compound & space group & functional & remark & result \\
\hline
TiSb(PO4)3 & R-3 & r2SCAN+U+rVV10 & - & D$_{calc}$ 3.44 g/cc; signed distance to the hull of all other phases (positive above) -4 meV/atom \\
PrNiSb2 & P4/nmm & r2SCAN & 4f moments left out & net spin moment 0.00 μB/atom \\